First-principles data

Compound; Symmetry; Method; Shear modulus [GPa]; Young's modulus [GPa]
C5 Ca2 Ta3; P2/m; DFT (r2SCAN); 112; 275